intermetallic PtAl₃ (Pnma, no. 62) was studied in HSE06 (remark: doubtful: it includes the strain energy of another functional's geometry), where its formation energy equals -0.8 eV per atom.

intermetallic Pt₃Pd (P6₃/mmc, no. 194) was studied in LDA (remark: doubtful: it includes the strain energy of another functional's geometry), where its formation energy equals 0.0 eV per atom.